Calculated properties

formula & space group & method & remark & result \\
\hline
TiV3 & P4/nmm & r2SCAN meta-GGA & the magnetic order is undecided & maximum local magnetic moment 0.72 Bohr magnetons; magnetization 0.00 T; magnitude of the spin polarization at the Fermi level 0.00 %; ferromagnetic stabilization energy relative to the lowest competing magnetic order -4 meV per magnetic atom \\
Cu$_{2}$GaAlTe$_{2}$S$_{2}$ & C2 & AMSET without the carriers' screening of phonons (r²SCAN's bands fitted to HSE06's, with spin-orbit coupling) & - & electron mobility at 900 K (AMSET) 89 cm²/Vs; maximum n-type power factor at 900 K (AMSET) 13.2 μW/(cm K²); thermoelectric power from AMSET for 10¹⁹ electrons/cm³ at 900 K -278 uV/K; zT_max (n-type, 900 K, assumed κ$_{lat}$) 0.69; μ$_{e}$ (AMSET, 900 K, second-best axis) 93 cm²/Vs; polar optical phonon scattering rate of electrons in the pure crystal at 900 K 66.3 per ps \\